DFT results

PBE0-D3(BJ)//ωB97X-D3(BJ) predicts that gaseous ZnClI (name: chloroiodozinc) (remark: not checked against measurements) has an IE_ad of 9.92 eV and an adiabatic electron affinity of 1.27 eV. CCSD(T)//ωB97X-D3(BJ) predicts that the Cl-loss channel forming SiCl₂(SH)⁻ in DEA to gaseous SiCl₃(SH) (remark: not checked against measurements) has a 0 K thermochemical threshold energy of 1.94 eV. PBEsol (partly with r2SCAN force constants) + T-matrix and Boltzmann transport predicts that interstitial gold in Si (1×10²⁰ cm⁻³ of defects in the +1 charge state, neglecting phonon-carrier scattering) (remark: the same calculation in r2SCAN missed its lab check on dopants that give free carriers; from a small supercell, whose images affect the defect strongly; rough, as an atom is too loosely held to be harmonic) has an average phonon-defect scattering rate at 1 THz due to force-constant changes only of 0.060 ns⁻¹, an average phonon-defect scattering rate at 1.5 THz due to force-constant changes only of 0.36 ns⁻¹, an average phonon-defect scattering rate at 2 THz due to force-constant changes only of 2.0 ns⁻¹, an average phonon-defect scattering rate at 3 THz due to force-constant changes only of 85 ns⁻¹, an average phonon-defect scattering rate at 4 THz due to force-constant changes only of 120 ns⁻¹ and an average phonon-defect scattering rate at 6 THz due to force-constant changes only of 160 ns⁻¹. ωB97M-V//ωB97X-D3(BJ) gives the gas-phase dissociative electron attachment e⁻ + AlMe2Et → AlMe2⁻ + C2H5 (remark: not checked against measurements) a 0 K thermochemical threshold energy of 2.44 eV. HSE06 (relaxed in HSE06) gives F interstitial in 2:1:3 (In:Ga:Zn) amorphous In-Ga-Zn oxide (site occupied as fluoride at defect charge -1, F bound 1.94 Å from Zn and 2.35 Å from In, electron chemical potential at the CBM, ½F₂ reference state) (remark: a learned potential made the glass; not checked against measurements; one site in one model) an E_form, charge state -1 of -2.83 eV. r2SCAN+rVV10 predicts that one NH3 molecule in Si₄₂C₁₀O₆₄ model of amorphous silicon oxycarbide containing 9 at.% carbon and no hydrogen (static structure, most stable location in one simulation box, center-to-nearest-atom distance in undisturbed glass: 2.38 Å, shortest contact: N···Si 1.97 Å) (remark: the glass is a bond-switching model; for the intact gas, which may also react with the glass) has a 7th highest harmonic frequency of the guest (host atoms fixed) of 800 cm-1, a 8th highest harmonic frequency of the guest (host atoms fixed) of 740 cm-1, a 9th highest harmonic frequency of the guest (host atoms fixed) of 420 cm-1, a 10th highest harmonic frequency of the guest (host atoms fixed) of 250 cm-1 and a 11th highest harmonic frequency of the guest (host atoms fixed) of 220 cm-1. B3LYP-D4/C-PCM gives the second transition state in the aqueous cleavage of the In-O bond of In(OH)2(H2O)-OGa(OH)2(H2O) (a cluster model of an oxide of In, Ga, Zn or Sn, such as IGZO or ITO) by F⁻ (3 further explicit waters, etchant at 1 mol/L, a path on which the metal first binds the new group; at this point: In-O breaks) an In–O distance to the leaving group of 2.866 angstrom and a magnitude of the imaginary vibrational frequency of 131 cm-1. r2SCAN on r2SCAN+rVV10 geometries predicts that an O atom (in a molecule with no bond to the surface; bonded to C and Si; one of 2 alike) of intact adsorbed (3-aminopropyl)triethoxysilane on SiO₂(101) (α-cristobalite, single SiOH: 4.9 nm⁻²) (surface coverage 0.61 nm⁻²) has an O Bader charge (ground state) of -1.41 e, a Q_Bader of O (final state, incl. core-hole charge) of -0.79 e and a Bader electron gain ΔN of the adsorbate in response to core ionization (overestimates the transferred charge) of 0.05. r2SCAN-D4//ωB97X-D3(BJ) predicts that the gas-phase DEA reaction HOCH₂CH₂OH + e⁻ → HOCH₂CH₂O + H⁻ (parent molecule: ethylene glycol) (remark: not checked against measurements) has a 0 K thermochemical threshold energy of 3.49 eV. ωB97M-V//ωB97X-D3(BJ) gives the gas-phase dissociation GeF4(NCMe)⁻ (in loosely held pieces) → GeF3(NCMe)⁻ (as loosely held pieces) + F (NCMe: acetonitrile) (remark: not checked against measurements) an energy of dissociation at 0 K of 2.80 eV. r2SCAN+rVV10 gives a top Al atom (originally bonded to 2 O and 2 F) carrying 2 C2H5 (the surface has 2 F fewer) on a-Al₂O₃ with 7.2 F/nm² (A = 1.11 nm² per surface cell) (remark: a state may be metastable; one patch of a glass that a learned potential made; the surface is metastable, as it has a lower form) a Bader partial charge on the aluminum atom of 2.45 e, a total Bader charge on the ligands of -1.53 e, a Δz of the Al atom (positive outward) of 0.67 angstrom, a d_min(Al–surface) of 1.85 angstrom and a number of bonds anchoring the aluminum atom to the surface that remain of 2. PBE0-D3(BJ) predicts that the gas-phase reaction Ta(NMe2)5 + H2S → Ta(NMe2)4(SH) + HNMe2 has an absolute wavenumber of the transition state's imaginary normal mode of 507 cm-1, a breaking S-H bond length in the transition state of 1.500 angstrom, a breaking Ta-N bond length in the transition state of 2.157 angstrom, a N-H distance of the forming bond at the TS of 1.519 angstrom and a Ta-S distance of the forming bond at the TS of 3.227 angstrom. HSE06 hybrid DFT predicts that oxygen vacancy in amorphous In–Ga–O (In:Ga = 1:1) (E_F at CBM, ½O₂ as reference state, 180-atom structure no. 7) (remark: a learned potential made the glass; not checked against measurements; corrected for the glass's own relaxation) has an E_f + E_m (lowest formation energy, long-range migration barrier), q = +2 of 3.31 eV. GGA-PBEsol predicts that Ir self-diffusion in bulk fcc Ir (remark: the same calculation in r2SCAN missed its lab check) has a migration barrier of the Ir vacancy of 2.80 eV and a migration barrier of the Ir self-interstitial of 0.12 eV. RPBE//rev-vdW-DF2 predicts that COH* → CO* + H* on Al/Sc-terminated Al₃Sc(111) has an energy barrier for the surface reaction from the adsorbed initial state of 0.59 eV. LAK on r2SCAN geometries predicts that ZnO (P63mc) with In on 1.39% of the Zn sites (5.9×10²⁰ cm⁻³) (periodic array of neutral dopants, at the undoped r2SCAN lattice, no spin-orbit coupling) (remark: not checked against measurements) has a band velocity at the Fermi surface normalized to the undoped band's (corrected for the dopant array's band folding) of 0.99, a spectral weight of the unfolded band at the Fermi surface of 94 %, an In contribution to the band at the Fermi level of 5.2 % and a contribution of the replaced host atom to the band at the Fermi surface before doping of 0.7 %.